HSE06 on r²SCAN geometries run on low-density a-InGaZnO4 (ρ = 5.53 g/cm³), In atom (with a share of the trapped electrons; neighbours O at 2.09, 2.12, 2.14 and 2.23 Å; nearest metal In at 2.77 Å; 5.63 Å from the defect) at interstitial H (charge -1; as a hydroxyl; nearest metals Zn at 2.4 Å, Zn at 2.4 Å, Ga at 2.5 Å, In at 2.9 Å and Ga at 2.9 Å) (remark: such values missed their lab check, which had only other elements; a learned potential made the glass; metals trap two of the electrons, and in HSE06 such forms are almost never as stable as charge +1; includes a lasting rearrangement of the glass) finished: ¹¹⁵In NMR quadrupolar coupling parameter C_Q = 416 MHz, electric field gradient asymmetry parameter = 0.29